Simulation summary

r²SCAN+rVV10 run on amorphous SiO2 of low density, one HF molecule, at one cell's lowest site, centred 2.54 Å from the nearest atom of the undisturbed glass, closest contact H to O 1.64 Å (remark: not checked against measurements; the glass is a bond-switching model) finished: incorporation energy E_inc (free-gas reference, negative means bound) = -0.54 eV, solution-energy zero-point correction ΔE_ZPE = 0.08 eV
r²SCAN + T-matrix and Boltzmann transport run on zinc blende Ge0.5Si0.5, Si-site Zn (Zn_Si), ordered model, q = -2, without phonon-carrier scattering (remark: this method missed its lab check on dopants that give free carriers; the real, disordered material conducts heat much less well) finished: lattice heat conductivity for 1 × 10¹⁷ defects per cubic centimetre at 300 K = 127 W/m-K, κ_lat(300 K) at a defect concentration of 1×10¹⁸ cm⁻³ = 124 W/m-K, 300 K lattice thermal conductivity at a defect density of 1E19 cm-3 = 104 W/m-K, lattice thermal conductivity κL (300 K, 1e20 defects/cm³) = 58.9 W/m-K, lattice thermal conductivity (LTC) with 1 × 10^21 defects/cm^3 at T = 300 K = 23.9 W/m-K